Computed values

## free-standing Hf0.5Zr0.5O2 slab (parent phase: polar orthorhombic Pca21, orientation: (010), cation layers: 6), polar axis along c, alternating Hf and Zr planes, 1 NH3 adsorbed per 27 Å² surface cell on each side
r2SCAN+rVV10 results
remark: not checked against measurements; sensitive to the arrangement of H; the k-mesh can miss a band edge
bulk-referenced electron affinity (average of the two surfaces): 1.09 eV

## a free-standing (-111) film of 5 cation layers cut from monoclinic (P21/c) HfO2, at +1.5% biaxial strain, bare
one-shot HSE06 on r2SCAN+rVV10 orbitals and geometries results
remark: not checked against measurements; the k-mesh can miss a band edge
bulk-referenced electron affinity (average of the two surfaces): 2.14 eV

## a free-standing (210) film of 3 cation layers cut from brookite (Pbca) TiO2, indexed on a 9.2 × 5.4 × 5.1 Å cell, bare
r2SCAN+rVV10 results
remark: not checked against measurements; the k-mesh can miss a band edge
bulk-referenced electron affinity (average of the two surfaces): 4.80 eV

## a free-standing (100) film of 6 cation layers cut from antipolar orthorhombic (Pbca) ZrO2, indexed on a 10.1 × 5.3 × 5.1 Å cell, with 2 × (O replaced by 2 F) on each face per 27 Å² cell
r2SCAN+rVV10 results
remark: not checked against measurements; the k-mesh can miss a band edge
bulk-referenced electron affinity (average of the two surfaces): 3.73 eV